Computed values

oxygen vacancy (V_O) in a-InGaZnO4, site average, O bonded to 2×In + 2×Zn; r2SCAN meta-GGA (remark: a learned potential made the glass; not checked against measurements); energy relative to the average O site (charge +2) -0.16 eV